Calculated properties

[optB88-vdW//rev-vdW-DF2] AlH3Cl* + Cu* ⟶ AlH2Cl* + CuH* on the mixed Al-Cu termination of the η2 phase of CuAl, (001) with axes b < c < a (remark: the same calculation in rev-vdW-DF2 missed its lab check; no saddle was found on the path): top of the proposed energy profile, referenced to the individually adsorbed reactants = 0.54 eV